First-principles data

Formula; Symmetry; Case; Functional; Result
tetragonal ZnCuNaTe2; P-4m2, tetragonal; -; PBEsol; "mass per unit volume 5.431 g cm⁻³; average nearest-neighbor distance 2.714 Å; a-axis length 4.381 Å; cell length c 6.486 Å; mean distance d_avg of the 4 nearest atoms from the Zn site 2.661 Å"
monoclinic Ga8Te3Se3S2; Pm, monoclinic; [100]–[010] shear strain: +6.75%; SevenNet-l3i5+D3(BJ) (machine-learned potential); "strain-induced change in total energy 6.813 meV per atom; shear stress 1.256 GPa"
trigonal AlScIn4N6; P3m1, trigonal; -; PW91; orientationally averaged effective hole mass (harmonic average) 0.357 m_e
tetragonal AlIn2P3; I-4m2, tetragonal; -; r2SCAN; "elastic tensor component C33 108.6 GPa; elastic tensor component C44 51.48 GPa; Hill-averaged Poisson ratio 0.278; theoretical Vickers hardness (H_v, empirical model) 5.955 GPa; v_L (polycrystal) 5.615 km s⁻¹; polycrystalline shear wave velocity 3.116 km s⁻¹"